Calculated properties

1. Sc3O2S2 (R-3m, #166): r2SCAN atomic volume 14.8 Å3/atom
2. NaI (P63/mmc): r2SCAN optical dielectric constant 2.66, lowest optical phonon frequency at Γ 41 1/cm, maximum zone-center phonon frequency with LO-TO splitting 176 1/cm, mean polar phonon frequency 121 1/cm; vs observed: NaI (NaCl type, Fm-3m): electronic permittivity 2.91